HSE06 predicts that K on Ga's site in wurtzite GaN [P63mc] (charge +1, spin 3/2, about Cs symmetry, nucleus: Ga with 4 N at 1.92 to 1.96 Å, 1.96 Å from the atom with the most spin, mean of 2 alike) (remark: a state with opposed spins is lower; the ground state is unsure) has a quadrupole coupling eQVzz/h of ⁶⁹Ga of 20.0 MHz, a field-gradient asymmetry η of 0.37, a net spin on the atom (in its Voronoi cell) of -0.004 electrons, a net s spin on the atom (in its PAW sphere) of -0.005 electrons, a net p spin on the atom (in its PAW sphere) of -0.012 electrons and a net d spin on the atom (in its PAW sphere) of 0.009 electrons.
LDA on r²SCAN+rVV10 geometries gives a free-standing (-111) film of 6 cation layers cut from monoclinic (P21/c) ZrO2 (with 2 H2O taken up on each face, doped with 2 N for O and 1 O vacancy per 44 Å² cell, dopants in the second cation layer) (remark: the same calculation in r2SCAN+rVV10 missed its lab check) a segregation energy from the film's middle (negative if favorable) of -0.053 eV per N.
r²SCAN on r²SCAN+rVV10 geometries predicts that a surface Si atom (bonded to 3 O, and to F of the adsorbate; level with the adsorbate-free surface's top heavy atom) beside adsorbed atomic F on amorphous SiO2 surface with OH at an areal density of 4.1 nm⁻² (coverage 0.69 per nm²) (remark: one small patch, and a learned potential made the glass; the surface is metastable, as it has a lower form; a bond of the surface opens) has a Bader charge of Si (ground state) of 3.23 e and a Bader charge of Si (with the core hole, counting its charge) of 3.51 e.
RPBE//rev-vdW-DF2 gives the reaction CH2OH* → CH2* + OH* on Al/Ru-terminated RuAl(110) an activation barrier from the adsorbed reactant of 0.21 eV.
DD-RSH-CAM predicts that a Pt_Zn center in ZnTe has a distance from the Pt atom to its nearest neighbour, Te (charge +1) of 2.59 Å, a displacement of the Pt atom from the lattice site (charge +1) of 0.17 Å, a distance from the Pt atom to its nearest neighbour, Te (charge 0) of 2.60 Å, a displacement of the Pt atom from the lattice site (charge 0) of 0.24 Å, a distance from the Pt atom to its nearest neighbour, Te (charge -1) of 2.59 Å and a displacement of the Pt atom from the lattice site (charge -1) of 0.10 Å.
RPBE gives the CsCl-type IrAl(110)–O–CsCl-type IrAl(110) junction with 15.8 O atoms per nm² (listed from the bottom up, close-packed rows parallel) (remark: the same calculation in r2SCAN missed its lab check; an idealized interface; the parted faces rebuild; a lower structure may exist) a work of separation (at the weakest cut) of 1.11 J/m².
rev-vdW-DF2 gives an ordered monolayer of the carboxylic acid C13H23F3O2 (R-COOH → RCOO* + ½ H2, R = 12,12,12-trifluorododecyl) on pristine (111) facet of Ir (4.49 molecules per nm², 2 per cell) (remark: not checked against measurements) a work function of the uncoated surface of 5.78 eV.
optB88-vdW//rev-vdW-DF2 predicts that CH3 on Ru(0001) with 5.9 preadsorbed O atoms per nm² (1.02 nm² cell) (remark: the same calculation in rev-vdW-DF2 missed its lab check on clean surfaces) has an adsorption energy (negative if bound) of -2.00 eV and a change in adsorption energy from the clean surface (positive if weaker) of 0.33 eV.
TASK gives O vacancy close to the GaN(0001)/Al2SiO5 interface (4.8 Å into the amorphous Al2SiO5 from interface 2, the N face, (000-1), of GaN against Al2SiO5, at a site bonded to 3 Al) (remark: one site in one model; one charge is only metastable; includes a wider rearrangement of the stack; not converged with the cell's size; a lower structure may be missing; the same calculation in HSE06 missed its lab check) a transition level above valence band of GaN (+2/+1) of 5.09 eV and a transition level above valence band of GaN (+2/0) of 3.88 eV.
RPBE gives Mo diffusion along the Rh(111)/N-terminated TiN(111) coincidence interface (matched at 16:13 surface cells, rotated by 13.9°, TiN strained by -0.4% and -0.4%) (remark: the same calculation in r2SCAN missed its lab check; an idealized interface) a migration barrier of the pair of substitutional Mo and a vacancy on Rh sites (along [-101]) of 1.88 eV and a migration barrier of the pair of substitutional Mo and a vacancy on Rh sites (along [1-21]) of 1.88 eV.
r2SCAN predicts that the 72 Ga atoms in amorphous Ga2O3 (defect-free, quenched sample 8) (remark: not checked against measurements; a learned potential made the glass) has a mean initial-state Ga 1s binding-energy shift (of the 38 bonded to 4 O, relative to the mean of all) of 0.07 eV, a mean initial-state Ga 1s binding-energy shift (of the 28 bonded to 5 O, relative to the mean of all) of -0.05 eV and a mean initial-state Ga 1s binding-energy shift (of the 6 bonded to 6 O, relative to the mean of all) of -0.22 eV.
RPBE on rescaled r²SCAN geometries gives a free-standing 1.13 nm thick (10-11) film of TaSi2 [P6222] (29 atomic layers, both faces Si-terminated and cut 0.67 Å above the next Si layer) (remark: this method missed its lab check on elements' work functions) a work function of 4.99 eV.